DFT results

| Compound | Case | Functional | Remark | Result |
|---|---|---|---|---|
| hydroxylated monoclinic HfO2(-111), with 2.3 terminal OH and 2.3 bridging OH per nm² | W atom (bonded to 6 C) of intact adsorbed W(CO)6, coverage 0.76 per nm² | HSE06 ΔSCF on r2SCAN+rVV10 geometries | its lab check passed, but had no case like this; its calibration, in a metal, may not carry over; a bond of the surface opens; less sure for a transition metal in a compound | BE(W 4f7/2) relative to E_vac of the surface prior to adsorption (single-line experimental calibration) 36.57 eV |
| pristine tungsten (110) substrate | surface W atom (bonded to H and 10 W, and to C and Zr of the adsorbate; level with the adsorbate-free surface's top heavy atom) beside reacted Zr(NMe2)4 (split into C8H23N4Zr (on W) and H (on W)), coverage 0.88 per nm² | r2SCAN ΔSCF on r2SCAN+rVV10 geometries | its lab check passed, but had no case like this; other products may be lower | W 4f7/2 binding energy (referenced to the Fermi level, calibrated to one measured line) 31.16 eV; W 4f7/2 relative binding energy (substrate line set to zero) -0.23 eV; initial-state component of the W 4f7/2 binding energy shift with respect to the substrate line -0.13 eV; final-state contribution to the W 4f7/2 core-level shift relative to the substrate peak -0.10 eV |
| amorphous HfO2 between W(110) electrodes | W atom (bonded to 2 O at 2.10 to 2.33 Å and 8 W at 2.70 to 3.29 Å; in the electrode's outer plane) in a stack | r2SCAN ΔSCF | atoms' shifts narrowly missed their lab check; one small model of the interface; the stack has a lower, rebuilt form | W 4f7/2 binding energy relative to the Fermi level, calibrated to one measured line 31.51 eV; relative W 4f binding energy (mean line inside the electrode set to zero) 0.42 eV |
| orthorhombic Hf0.5Zr0.5O2 between W(001) electrodes with 6.0 more O per nm² | mean line of the regular W atoms inside the electrode in a stack | LAK ΔSCF on r2SCAN geometries | one small model of the interface; the stack has a lower, rebuilt form | W 4f7/2 binding energy relative to the Fermi level, calibrated to one measured line 31.03 eV |
| bare Ru(0001) | W atom (in Cl3OW; bonded to O and 3 Cl, and to 2 Ru of the surface) of reacted WOCl4 (split into Cl3OW (on Ru) and Cl (on Ru)), coverage 0.99 per nm² | PBEsol ΔSCF on r2SCAN+rVV10 geometries | its lab check passed, but had no case like this; its calibration, in a metal, may not carry over; other products may be lower; less sure for a transition metal in a compound | W 4f7/2 binding energy (referenced to the Fermi level, calibrated to one measured line) 32.57 eV |
| clean α-Al2O3(0001) | W atom (bonded to 6 C) of intact adsorbed W(CO)6, coverage 0.73 per nm² | HSE06 ΔSCF on r2SCAN+rVV10 geometries | its lab check passed, but had no case like this; its calibration, in a metal, may not carry over; less sure, as electrons probably drifted into a level that the hole pulls down; less sure for a transition metal in a compound | BE(W 4f7/2) relative to E_vac of the surface prior to adsorption (single-line experimental calibration) 39.06 eV |
| half-monolayer (2×1) phase of O in triply coordinated sites on Mo(110) | W atom (bonded to 6 C) of intact adsorbed W(CO)6, coverage 0.89 per nm² | RPBE ΔSCF on r2SCAN+rVV10 geometries | its lab check passed, but had no case like this; its calibration, in a metal, may not carry over; at best metastable, as a reacted form is lower; less sure for a transition metal in a compound | W 4f7/2 binding energy (referenced to the Fermi level, calibrated to one measured line) 31.20 eV |
| bare tetragonal W2N(001), of the β-Mo2N type | - | RPBE ΔSCF on r2SCAN+rVV10 geometries | its lab check passed, but had no case like this; the surface is metastable, as it has a lower form; its calibration, in a metal, may not carry over | W 4f7/2 core-electron binding energy (CEBE) in the bulk interior, with respect to EF and calibrated to a single experimental line 31.96 eV |